Calculated properties

DFT-r2SCAN predicts that a Na(C) center in C (carbon) in Fd-3m, No. 227 (total magnetic moment 2 μB for q = -1 and 1 μB for q = -2) (remark: the spin is unsure; such values missed their lab check) has an emission width at 0 K (electron capture at charge -1) of 0.06 eV. DFT-HSE06 gives a Pb(Al) center in α-aluminium oxide in R-3c, No. 167 (total magnetic moment 1 μB for q = 0 and 0 μB for q = -1) (remark: such values missed their lab check) an emission width at 0 K (electron capture at charge 0) of 0.67 eV and an emission width at 0 K (hole capture at charge -1) of 0.63 eV. DFT-HSE06 gives a Cu(Ti) center in tetragonal strontium titanium oxide in I4/mcm, No. 140 (total magnetic moment 0 μB for q = +1 and 1 μB for q = 0) (remark: a lower electronic state was found; depends on the cell's size; may include a distortion of the host itself; such values missed their lab check) an emission width at 0 K (electron capture at charge +1) of 0.56 eV. DD-r²SCAN gives an Ag(Hf) center in HfZrO4 (HZO) in Pc, No. 7 (total spin moment of 2 μB in the +1 charge state and 1 μB in the 0 charge state, with a metastable structure in the 0 charge state) (remark: the same atoms are lower as another defect; such values missed their lab check) an emission width at 0 K (electron capture at charge +1) of 0.55 eV.